Cu(111) (clean surface), Cl atom (bonded to 3 Cu of the surface) of the adsorbed product of the step HfCl4 → HfCl3* + Cl*, coverage 1.14 per nm² by RPBE ΔSCF on r2SCAN+rVV10 geometries (remark: not checked against measurements; the product may have lower forms) => ΔBE(Cl 2p3/2) vs. Cl bonded to Hf in HfCl₄(g) (adsorbate-free surface work function Φ added) -3.04 eV
Si₀.₅Ge₀.₅(100) (2×1) reconstruction with one H on each atom of the dimers, etch step (*Ge)2(*SiH)GeF + HF(g) + H2O(g) → (*Ge)2GeF2 + *SiH2 + H2O(g) (HF breaking the Ge-Si dimer bond, with H2O as the proton's relay), 1.22 nm² cell by RPBE//r2SCAN+rVV10 (remark: not checked against measurements; one random arrangement of the alloy) => E_coads of both molecules before reaction (negative if bound) -0.42 eV, energy of the separated products relative to the separated reactants -0.28 eV, reaction energy from the separated reactants to the adsorbed products, before desorption -0.26 eV, E_des of the gaseous product -0.02 eV
amorphous MoO₃ with an OH density of 4.1 nm⁻², as a model of native Mo oxide, HfCl4 adsorbed, 1.46 nm² cell by ωB97M-V//r2SCAN+rVV10 (remark: not checked against measurements; one patch of a glass that a learned potential made) => ΔE_ads for the molecularly adsorbed state (negative = stable) -1.11 eV
vapor-phase elimination of atomic F from CH₂FCF₃ to give CF₃CH₂, parent molecule: 1,1,1,2-tetrafluoroethane by CCSD(T)//ωB97X-D3(BJ) (remark: not checked against measurements) => D_0 4.69 eV
Ti(CH3C(CH3)O) adsorbed on Si-terminated C54-TiSi2(111) by optB88-vdW//rev-vdW-DF2 (remark: the same calculation in rev-vdW-DF2 missed its lab check) => formation energy ΔEf with respect to solid titanium and gaseous CH₄, H₂O and H₂ 0.55 eV
initially bare amorphous HfO2, after adsorbing 7.5 HF per nm², removal of one surface atom as H2O(g), 1.20 nm² cell by HSE06//r2SCAN+rVV10 (remark: not checked against measurements; a rebuilt layer, which a real surface needn't reach; an upper bound; one patch of a glass that a learned potential made) => energy required for removal at the least strongly held site found, any ligands being taken from the surface 1.07 eV
AlHF2 adsorbed on Al/Co-terminated CoAl(110) by RPBE//rev-vdW-DF2 (remark: the same calculation in rev-vdW-DF2 missed its lab check) => chemisorption or physisorption energy (negative if bound) -2.07 eV, formation energy referenced to solid Al and gas-phase HF and H₂ -4.15 eV
bond-breaking step that turns adsorbed Al(C₂H₅)₂Br into adsorbed Al(C₂H₅)₂ plus bromine adatom on Al/Sc-terminated Al₃Sc(111) by RPBE//rev-vdW-DF2 (remark: this method puts whole depositions too far uphill) => ΔEr (each adsorbed species calculated separately) -0.19 eV